DFT results

compound  case  theory  remark  result
non-crystalline In-Zn oxide of metal composition In:Zn = 2:1  O atom (bonded to 3 In; 2.91 Å from the defect) at an O vacancy with one H 3.1 Å away (charge -1; as H on metal; the missing O was bonded to 3 In; the metals nearest to the vacant site are In at 1.5 Å, In at 2.1 Å, In at 2.4 Å, Zn at 2.4 Å and In at 3.6 Å)  HSE06 on r²SCAN geometries  such values missed their lab check; a learned potential made the glass; it may ionize in a larger cell; metals trap two of the electrons, and in HSE06 such forms are almost never as stable as charge +1; includes a lasting rearrangement of the glass  ¹⁷O quadrupole coupling constant (C_Q) 5.70 MHz
non-crystalline In-Ga oxide of metal composition In:Ga = 2:1  O atom (bonded to 3 In and 1 Ga; to 2 In and 1 Ga without the defect; 3.01 Å from the defect) at an O vacancy holding two H (charge 0; as two H on metals; the missing O was bonded to 2 In and 2 Ga; nearest metals Ga at 2.0 Å, Ga at 2.0 Å, In at 2.6 Å, In at 2.6 Å and Ga at 3.5 Å)  DFT (r2SCAN)  such values missed their lab check; a learned potential made the glass  ¹⁷O quadrupole coupling constant (C_Q) 3.87 MHz; EFG tensor asymmetry 0.17
amorphous In-Ga-Zn-O (In:Ga:Zn = 3:2:1)  O atom (bonded to 1 In, 1 Ga and 1 Zn; 3.07 Å from the defect) at an O vacancy (charge +2; the missing O was bonded to 4 In; nearest metals In at 2.2 Å, In at 2.4 Å, In at 2.5 Å, In at 2.5 Å and In at 3.0 Å)  HSE06 on r²SCAN geometries  such values missed their lab check; a learned potential made the glass  ¹⁷O quadrupole coupling constant (C_Q) 4.29 MHz
non-crystalline Ga-Zn oxide of metal composition Ga:Zn = 1:1  O atom (bonded to 2 Ga and 1 Zn; 3.17 Å from the defect) (the higher in coupling of 2 such) at an O vacancy (charge +2; the missing O was bonded to 2 Ga and 1 Zn; nearest metals Ga at 1.9 Å, Zn at 2.0 Å, Ga at 2.7 Å, Ga at 3.3 Å and Zn at 3.4 Å)  HSE06 on r²SCAN geometries  such values missed their lab check; a learned potential made the glass  ¹⁷O quadrupole coupling constant (C_Q) 5.58 MHz